Computed values

According to DFT-r2SCAN, the (101) surface of VW4Si3 in I4/mcm (4.3 Å film) has a density of electronic states g(E) within roughly 0.2 eV on either side of the Fermi level of 0.424 states/eV per atom.
At the r2SCAN+SOC level, Pd3CuIn2 in P4/mmm shows a density of electronic states g(E) within roughly 0.2 eV on either side of the Fermi level of 0.366 states/eV per atom.
At the DFT-PBEsol level, HfZr3NbN5 in Imm2 shows a density of electronic states g(E) within roughly 0.2 eV on either side of the Fermi level of 0.352 states/eV per atom.
According to DFT-PBEsol, the (110) surface of WCo3Al2 in P4/mmm (7.7 Å film) has a density of electronic states g(E) within roughly 0.2 eV on either side of the Fermi level of 0.847 states/eV per atom.
At the HISS level, the (100) surface of PdNiAu6 in I4/mmm (6.0 Å film) shows a density of electronic states g(E) within roughly 0.2 eV on either side of the Fermi level of 0.285 states/eV per atom, a near-E_F spin polarization of -1.54 % and a largest atomic spin magnetic moment of 1.028 μB.
According to DFT-HSE06, a thin (10-11)-oriented layer of Pt2B (thickness of about 10 Å, with substitution of the outermost Pt by Ni) has a density of electronic states g(E) within roughly 0.2 eV on either side of the Fermi level of 0.280 states/eV per atom.
At the DFT (LDA) level, the (11-20) surface of TaWMo2C4 in P3m1 (4.4 Å film) shows a density of electronic states g(E) within roughly 0.2 eV on either side of the Fermi level of 0.678 states/eV per atom.
At the DFT-HSE06 level, a (110)-oriented surface of CaScHf2N4 in Imma (11.4 Å thick film) shows a density of electronic states g(E) within roughly 0.2 eV on either side of the Fermi level of 0.102 states/eV per atom.
According to mBEEF, a (100)-oriented surface of WMoCr in P4/nmm (7.6 Å thick film) has a density of electronic states g(E) within roughly 0.2 eV on either side of the Fermi level of 0.852 states/eV per atom.
At the DFT-HSE06 level, the (0001) surface of Au6GeBi2 in P-3m1 (17.4 Å film) shows a density of electronic states g(E) within roughly 0.2 eV on either side of the Fermi level of 0.289 states/eV per atom.
According to BLYP, the (110) surface of CaRhN in P4/mmm (5.0 Å film) has a density of electronic states g(E) within roughly 0.2 eV on either side of the Fermi level of 0.375 states/eV per atom.
At the r2SCAN+SOC level, a (110)-oriented surface of YScIrZn in F-43m (4.7 Å thick film) shows a density of electronic states g(E) within roughly 0.2 eV on either side of the Fermi level of 0.988 states/eV per atom.
According to SOGGA, a (010)-oriented surface of AuAg3 in C2/m (8.6 Å thick film) has a density of electronic states g(E) within roughly 0.2 eV on either side of the Fermi level of 0.310 states/eV per atom.
At the r2SCAN+SOC level, the (110) surface of MgAu2Sn in Fm-3m (9.5 Å film) shows a density of electronic states g(E) within roughly 0.2 eV on either side of the Fermi level of 0.337 states/eV per atom.
According to OFR2, TmPd2Sn in Fm-3m has a density of electronic states g(E) within roughly 0.2 eV on either side of the Fermi level of 2.403 states/eV per atom, a mean carrier speed at the Fermi energy of 1.534 10⁵ m/s, a near-E_F spin polarization of -81.65 % and a largest atomic spin magnetic moment of 1.499 μB.
According to DFT-PBEsol, Nb4V2Mo3 in P-3m1 has a density of electronic states g(E) within roughly 0.2 eV on either side of the Fermi level of 1.000 states/eV per atom.
According to vdW-DF-cx, a (010)-oriented surface of Nb3CN2 in P21 (15.6 Å thick film) has a density of electronic states g(E) within roughly 0.2 eV on either side of the Fermi level of 0.364 states/eV per atom.
According to DFT-PBEsol, a (010)-oriented surface of TiPtSi2 in Pmn21 (5.6 Å thick film) has a density of electronic states g(E) within roughly 0.2 eV on either side of the Fermi level of 0.738 states/eV per atom.
According to DFT-HSE06, the (10-10) surface of Cu2Sb3 in R-3c (8.1 Å film) has a density of electronic states g(E) within roughly 0.2 eV on either side of the Fermi level of 0.331 states/eV per atom.
According to DFT-HSE06, Hf2PdP2 in P63/mmc has a density of electronic states g(E) within roughly 0.2 eV on either side of the Fermi level of 0.149 states/eV per atom.
At the HISS level, DyNi2P2 in I4/mmm shows a density of electronic states g(E) within roughly 0.2 eV on either side of the Fermi level of 0.195 states/eV per atom, a near-E_F spin polarization of 2.87 % and a largest atomic spin magnetic moment of 5.032 μB.
At the DFT-r2SCAN level, the (110) surface of CaSc4Ni5 in P4/mmm (6.7 Å film) shows a density of electronic states g(E) within roughly 0.2 eV on either side of the Fermi level of 0.654 states/eV per atom.
According to DFT-HSE06, a (001) film of Sc3Zr2Co2 (about 15 Å thick (on the ordered crystal's own axes), with Lu for the outermost Sc) has a density of electronic states g(E) within roughly 0.2 eV on either side of the Fermi level of 0.904 states/eV per atom.
According to DFT-r2SCAN, a (100)-oriented surface of YScTe in P4/nmm (8.4 Å thick film) has a density of electronic states g(E) within roughly 0.2 eV on either side of the Fermi level of 0.922 states/eV per atom.